{"compound": "α-Al2O3", "space_group": "R-3c", "system": "C on O's site next to Zn on Al's site, in its lowest form at each charge", "method": "HSE06 hybrid DFT", "remark": "the supercell may bias an open shell's anisotropy; not checked against measurements", "formation energy shift per percent of tensile biaxial (001) strain, q = +2, at EF = EV [meV/%]": -161, "rate of change of the formation energy with uniaxial-stress tensile strain along [100], q = +2, Fermi energy at the valence band edge, lowest value over orientations [meV/%]": -146, "formation energy change per unit tensile strain under [100] uniaxial stress, highest value over orientations, q = +2, EF at the valence band maximum [meV/%]": 31}
{"compound": "low quartz (SiO₂)", "system": "zirconium-lithium pair (Zr_{Si}–Liᵢ), in its lowest form at each charge", "method": "DD-r²SCAN", "remark": "the supercell may bias an open shell's anisotropy; not checked against measurements", "rate of change of formation energy with (001) in-plane biaxial tensile strain at charge 0 [meV/%]": -251, "lowest slope of formation energy vs. tensile strain among defect orientations, uniaxial stress along [100], charge 0 [meV/%]": -148, "dE_f/dε for uniaxial stress ∥ [100] (ε > 0 in tension, q = 0, max. over orientations) [meV/%]": -26}